With r²SCAN+rVV10, we obtain for an inhibitor layer of (dimethylamino)trimethylsilane (bound by SiMe3(NMe2) + H* → SiC3H9* + C2H7N) on Ge(100)-(2×1), with one H on each dimer atom (1.28 nm² cell, 0.8 molecules per nm²) (remark: this layer may not form) a fraction of the surface covered by the molecules' van der Waals spheres of 0.24, a diameter of the widest opening of 8.8 Å and a mean height of the molecules' top atoms above the surface of 4.6 Å.
With r²SCAN+rVV10, we obtain for an inhibitor layer of ethanol (bound by EtOH → C2H5O* + H*, opening a bond of the surface) on amorphous Si$_{3}$N$_{4}$, surface groups: 4.3 NH$_{2}$/nm² + 4.3 NH/nm² (1.16 nm² cell, 0.9 molecules per nm²) (remark: one patch of a glass that a learned potential made; sensitive to the site; the slab has a lower form; this layer may not form) a fraction of the surface covered by the molecules' van der Waals spheres of 0.20, a diameter of the widest opening of 8.1 Å and a mean height of the molecules' top atoms above the surface of 3.1 Å.
Calculations on an inhibitor layer of pivalic acid (bound by tBuCOOH → C5H9O2* + ½ H2) on clean TiN(100) (1.78 nm² cell, 0.6 molecules per nm²) with r²SCAN+rVV10 (remark: its electronic state is in doubt) yield a fraction of the surface covered by the molecules' van der Waals spheres of 0.17, a diameter of the widest opening of 12.2 Å and a mean height of the molecules' top atoms above the surface of 5.8 Å.
With r²SCAN+rVV10, we obtain for an inhibitor layer of aniline (bound by aniline → C6H6N* + H*, opening a bond of the surface) on dried amorphous SiO2, with strained, exposed Si and 1.4 free OH per nm² (1.45 nm² cell, 0.7 molecules per nm²) (remark: one patch of a glass that a learned potential made; sensitive to the site; the slab has a lower form) a fraction of the surface covered by the molecules' van der Waals spheres of 0.24, a diameter of the widest opening of 8.0 Å and a mean height of the molecules' top atoms above the surface of 3.1 Å.
With r²SCAN+rVV10, we obtain for an inhibitor layer of 3-hexyne (bound by hexyne → C6H9* + ½ H2) on bare Ru(0001) (1.57 nm² cell, 0.6 molecules per nm²) a fraction of the surface covered by the molecules' van der Waals spheres of 0.22, a diameter of the widest opening of 8.6 Å and a mean height of the molecules' top atoms above the surface of 4.5 Å.
With r²SCAN+rVV10, we obtain for an inhibitor layer of butyltrihydroxysilane (bound by Si(nBu)(OH)3 → SiC4H11O3* + ½ H2) on clean copper (111) surface (1.48 nm² cell, 0.7 molecules per nm²) a fraction of the surface covered by the molecules' van der Waals spheres of 0.29, a diameter of the widest opening of 7.9 Å and a mean height of the molecules' top atoms above the surface of 4.8 Å.